Simulation summary

compound; space group; system; method; remark; result
tetragonal Al2IrMo5; P-4m2; -; r²SCAN-L; -; density of states within about 0.2 eV of the Fermi level 0.637 states/eV per atom
tetragonal AuTa4; I4/m; (110) plane strained biaxially by +2%; vdW-DF2; -; "density of states within about 0.2 eV of the Fermi level 0.884 states/eV per atom; energy relative to the unstrained cell 10.19 meV/atom; mean in-plane stress, positive in tension 4.019 GPa"
tetragonal InPt2TiSr; I-4m2; same cell size and shape as SrTiPt2Al; HSE06; -; density of states within about 0.2 eV of the Fermi level 0.715 states/eV per atom
WC-type hafnium monosulfide; -; (11-20) plane strained biaxially by +2.4%; MS2; -; "density of states within about 0.2 eV of the Fermi level 0.049 states/eV per atom; energy relative to the unstrained cell 17.49 meV/atom; mean in-plane stress, positive in tension 7.232 GPa"
cubic PtVHf2; Fm-3m; -; HSEsol; -; "density of states within about 0.2 eV of the Fermi level 0.806 states/eV per atom; spin polarisation near the Fermi level -30.83 %; largest spin moment on one atom 2.117 μB"
tetragonal Rh3Si; I4/mcm; -; LDA; -; density of states within about 0.2 eV of the Fermi level 0.826 states/eV per atom
cubic WTa3; Pm-3n; -; HSEsol+SOC; -; density of states within about 0.2 eV of the Fermi level 0.930 states/eV per atom
ZrCo3B; Pm-3m; on the lattice of ZrRh3B; GAM; -; "density of states within about 0.2 eV of the Fermi level 0.859 states/eV per atom; spin polarisation near the Fermi level -14.51 %; largest spin moment on one atom 1.337 μB"
orthorhombic ZnPdScY; Amm2; -; r2SCAN; -; "density of states within about 0.2 eV of the Fermi level 0.828 states/eV per atom; mean Fermi velocity 3.185 10⁵ m/s; Drude plasma energy (mean over directions) 3.682 eV; resistivity times mean free path, ρλ (mean over directions) 13.83 10⁻¹⁶ Ω m²"
tetragonal CuRh5; P4/mmm; -; HISS; -; density of states within about 0.2 eV of the Fermi level 0.692 states/eV per atom
Hf2IrAl3; R-3m; -; PBEsol; -; "density of states within about 0.2 eV of the Fermi level 0.617 states/eV per atom; shear modulus (Hill average) 99.49 GPa; Young's modulus (Hill average) 247.7 GPa; elastic constant C11 279.7 GPa; elastic constant C12 92.48 GPa; elastic constant C13 100.5 GPa"
orthorhombic MoW2; Cmmm; -; PBEsol; -; "density of states within about 0.2 eV of the Fermi level 0.505 states/eV per atom; Drude plasma energy (mean over directions) 7.418 eV; resistivity times mean free path, ρλ (mean over directions) 7.808 10⁻¹⁶ Ω m²"
orthorhombic Zn2PdBaGe; Imm2; P = 2 GPa; r2SCAN; -; density of states within about 0.2 eV of the Fermi level 0.337 states/eV per atom
tetragonal CuRh2Nb; P4/mmm; -; HSE06; -; "density of states within about 0.2 eV of the Fermi level 0.171 states/eV per atom; mean Fermi velocity 6.196 10⁵ m/s; shear modulus (Hill average) 109.5 GPa; Young's modulus (Hill average) 285.3 GPa; elastic constant C11 350.4 GPa; elastic constant C12 156.6 GPa"
tetragonal In3HfZr2; P4/mmm; -; HSE06; -; density of states within about 0.2 eV of the Fermi level 0.504 states/eV per atom
rhombohedral NiTlF6; R-3; -; rMS-RPBEl; -; "density of states within about 0.2 eV of the Fermi level 0.346 states/eV per atom; spin polarisation near the Fermi level 100 %; largest spin moment on one atom 0.882 μB"
tetragonal PtNb2; I4/mcm; (001) plane strained biaxially by +1.6%; MS-PBEl; -; "density of states within about 0.2 eV of the Fermi level 0.843 states/eV per atom; energy relative to the unstrained cell 11.99 meV/atom; mean in-plane stress, positive in tension 6.990 GPa"
Hf2Ta2C3N; Pmmm; -; r2SCAN; -; density of states within about 0.2 eV of the Fermi level 0.212 states/eV per atom
orthorhombic AlZn2Cu3; Cmmm; -; PBEsol; -; density of states within about 0.2 eV of the Fermi level 0.202 states/eV per atom
HfZrZnIn; I4/mmm; at 15 GPa; PBEsol; -; density of states within about 0.2 eV of the Fermi level 0.710 states/eV per atom
orthorhombic Zn2Pt4ScYSr2; C222; -; PBEsol; -; density of states within about 0.2 eV of the Fermi level 0.477 states/eV per atom
La2PdCuGe2; P-6m2; at 3 GPa; PBEsol; -; density of states within about 0.2 eV of the Fermi level 0.706 states/eV per atom
hexagonal CoVGe; P6_3/mmc; (0001) plane strained biaxially by -2.4%; AM05; doubtful: the average over energy may be far from the value at the Fermi level itself, and can even change the other way; density of states within about 0.2 eV of the Fermi level 1.047 states/eV per atom
HfAuCuIn; F-43m; -; HSE06; -; "density of states within about 0.2 eV of the Fermi level 0.278 states/eV per atom; mean Fermi velocity 8.614 10⁵ m/s"